DFT results

r²SCAN+U gives monoclinic MnSe2O5 in C2/c, no. 15 a number of electrons in occupied 3d states per Mn atom of 5.1, a mean energy of the filled manganese 3d states measured from the valence band edge of -2.28 eV, a number of electrons in occupied 4p states per Se atom of 2.1, a mean energy of the filled selenium 4p states measured from the valence band edge of -5.86 eV, a number of electrons in occupied 2p states per O atom of 4.8 and a mean energy of the filled oxygen 2p states measured from the valence band edge of -3.89 eV.
r²SCAN+rVV10 predicts that orthorhombic K2PtAs2 in Cmcm, no. 63 has a number of electrons in occupied 3p states per K atom of 6.0, a mean energy of the filled potassium 3p states measured from the valence band edge of -15.40 eV, a number of electrons in occupied 5d states per Pt atom of 9.0, a mean energy of the filled platinum 5d states measured from the valence band edge of -3.22 eV, a number of electrons in occupied 4s states per As atom of 1.7 and a mean energy of the filled arsenic 4s states measured from the valence band edge of -11.24 eV.
r2SCAN predicts that rhombohedral Mg2ZnWO6 in R3, no. 146 has a number of electrons in occupied 3d states per Zn atom of 9.9, a mean energy of the filled zinc 3d states measured from the valence band edge of -4.44 eV, a number of electrons in occupied 5d states per W atom of 3.0, a mean energy of the filled tungsten 5d states measured from the valence band edge of -4.68 eV, a number of electrons in occupied 2p states per O atom of 5.1 and a mean energy of the filled oxygen 2p states measured from the valence band edge of -2.61 eV.
r²SCAN+U gives Ti3NbO8 in C2/m a number of electrons in occupied 3d states per Ti atom of 1.9, a mean energy of the filled titanium 3d states measured from the valence band edge of -5.16 eV, a number of electrons in occupied 4d states per Nb atom of 2.5, a mean energy of the filled niobium 4d states measured from the valence band edge of -6.20 eV, a number of electrons in occupied 2p states per O atom of 4.9 and a mean energy of the filled oxygen 2p states measured from the valence band edge of -4.88 eV.
r²SCAN+U+rVV10 predicts that monoclinic Tl2BaMnBr6 in P21/c, no. 14 has a number of electrons in occupied 6s states per Tl atom of 2.0, a mean energy of the filled thallium 6s states measured from the valence band edge of -3.35 eV, a number of electrons in occupied 6p states per Tl atom of 0.9, a number of electrons in occupied 5p states per Ba atom of 6.0, a mean energy of the filled barium 5p states measured from the valence band edge of -11.66 eV and a number of electrons in occupied 3d states per Mn atom of 5.2.
r2SCAN predicts that monoclinic Tl2Cu2ZrSe4 in C2/m, no. 12 has a number of electrons in occupied 4p states per Se atom of 4.7 and a mean energy of the filled selenium 4p states measured from the valence band edge of -3.42 eV.
r²SCAN+U gives monoclinic KMnO2 in P21/m, no. 11 a number of electrons in occupied 3p states per K atom of 5.9, a mean energy of the filled potassium 3p states measured from the valence band edge of -12.79 eV, a number of electrons in occupied 3d states per Mn atom of 5.0, a mean energy of the filled manganese 3d states measured from the valence band edge of -3.06 eV, a number of electrons in occupied 2p states per O atom of 5.1 and a mean energy of the filled oxygen 2p states measured from the valence band edge of -2.49 eV.
r2SCAN gives SrLa2Sn2 in P4/mbm a number of electrons in occupied 5p states per Sn atom of 3.2 and a mean energy of the filled tin 5p states measured from the Fermi level of -1.46 eV.